Computed values

ZrSeTe (P-3m1), As_Se defect, site fraction 1/8; MACE-MPA-0 (machine-learned potential) (remark: doubtful: it includes the strain energy of another functional's geometry); substitutional energy: 1.68 eV
ordered In0.75Ga0.25N (P-43m), Hf_In defect, site fraction 1/12; optB88-vdW (remark: doubtful: it includes the strain energy of another functional's geometry); substitutional energy: -4.06 eV